Computed values

Formula	Method	Computed energy gap [eV]	observed
GaSb-I	AM05	0.0	band gap 0.73 eV (zinc blende, 300 K, direct)